{"formula": "rutile vanadium dioxide(100) surface", "case": "t_film = 9.1 Å", "xc": "DFT (LDA)", "remark": "doubtful", "work function φ [eV]": 6.0, "measured": "VO2 (P21/c): work function 4.81 eV"}
{"formula": "Mg2AgSn2(001) surface", "sg": "I41/amd", "case": "t_film = 10.5 Å", "xc": "DFT-PBEsol", "work function φ [eV]": 4.0}
{"formula": "InGaS2", "case": "neutral Ga vacancy in a sheet, 36-atom cell", "xc": "DFT-PBEsol", "remark": "doubtful", "work function φ [eV]": 6.2}
{"formula": "Fe3Pt", "case": "(111) film, about 9 Å thick, with Os for the outermost Fe", "xc": "DFT-PBEsol", "work function φ [eV]": 5.6}